Calculated properties

When the polar Pca2₁ phase of ZrO2 with 12.5 cat.% Al and compensating vacancies on 3.12% of O sites ((001)-oriented film at -2% biaxial strain, single Zr28Al4O62 special quasirandom structure) is calculated with r²SCAN+rVV10 (remark: the polar phase is strongly distorted), the mean Bader charge on Al atoms is 2.59 e, the mean Bader charge on Zr atoms is 2.68 e and the mean Bader charge on O atoms is -1.38 e.

We ran r²SCAN+rVV10 on Zn-Si codoped zincblende Al0.67Sc0.33N with 8.33% and 8.33% of the cations replaced, respectively (0 GPa, Al24Sc16Si4Zn4N48 quasirandom supercell, single configuration) and found that its mean Bader charge on Al atoms is 2.48 e, its mean Bader charge on Sc atoms is 1.86 e, its mean Bader charge on Zn atoms is 1.05 e, its mean Bader charge on Si atoms is 3.12 e and its mean Bader charge on N atoms is -2.21 e.

We ran r²SCAN+rVV10 on NaCl-type AlN with 25% Be and 25% Hf substitution on the cation sublattice (0 GPa, Al24Be12Hf12N48 quasirandom supercell, single configuration) and found that its mean Bader charge on Al atoms is 2.53 e, its mean Bader charge on Hf atoms is 2.42 e, its mean Bader charge on Be atoms is 1.73 e and its mean Bader charge on N atoms is -2.30 e.

When NaCl-type AlN with 8.33% Be and 8.33% Zr substitution on the cation sublattice (0 GPa, Al40Be4Zr4N48 quasirandom supercell, single configuration) is calculated with r²SCAN+rVV10, the mean Bader charge on Al atoms is 2.54 e, the mean Bader charge on Zr atoms is 2.37 e, the mean Bader charge on Be atoms is 1.74 e and the mean Bader charge on N atoms is -2.46 e.